| compound | symmetry | case | theory | remark | e²qQ/h of ³⁹K [MHz] | integrated spin magnetization in the atom's Voronoi volume [electrons] |
|---|---|---|---|---|---|---|
| α-quartz SiO2 | P3221 | K–Ga complex (K(i)–Ga(Si)), charge +1, spin 1/2, about C1 symmetry, nucleus: K with 8 O at 2.42 to 3.07 Å, part of the defect, 3.27 Å from the atom with the most spin | DD-PBE0 on HSE06 geometries | HSE06, which gave the structure, may spread the hole too far | -5.55 | -0.001 |